crystal & space group & theory & remark & mixing energy relative to GaAlO3 and InAlO3 in the R3c structure [meV per atom] \\
\hline
InGaAl2O6 & R3 & SCAN & doubtful: it includes the strain energy of another functional's geometry & 17.49 \\